## AcSiO2N [P2_1]
r2SCAN meta-GGA results
net magnetization: 0.00 μB per atom

## Zr2TiP2Br2 [R-3m]
r²SCAN+rVV10 results
net magnetization: 0.00 μB per atom

## KCu2MnO6 [Cmcm]
r²SCAN+U results
net magnetization: 0.00 μB per atom

## EuIrSi2 [Cmcm]
r2SCAN meta-GGA results
net magnetization: 0.00 μB per atom

## RbSbO3 [R-3]
r²SCAN+rVV10 results
net magnetization: 0.00 μB per atom

## Rb2Pt3Se4 [Fddd]
r²SCAN+rVV10 results
net magnetization: 0.00 μB per atom

## CaAlSiO4F [C2/c]
r2SCAN meta-GGA results
net magnetization: 0.00 μB per atom

## RbTcF8 [I4mm]
r2SCAN meta-GGA results
net magnetization: 0.00 μB per atom